DFT-HSE06 predicts that the point defect Au_Si in 4H-silicon carbide (4H polytype, charge 0, spin 3/2, on the hexagonal site of Si, about C3v symmetry, nucleus: C with 4 Si at 1.87 to 1.89 Å, 4.8 Å from the atom with the most spin, mean of 3 alike) has a ¹³C isotropic hyperfine parameter a_iso of 4.00 MHz, a dipolar part of the ¹³C hyperfine interaction, (A∥ − A_iso)/2 of 1.00 MHz, a spin density integrated over the atom's Voronoi cell of 0.026 electrons, a PAW-sphere s spin population of the atom of 0.002 electrons and a p-orbital spin population in the atom's PAW sphere of 0.014 electrons.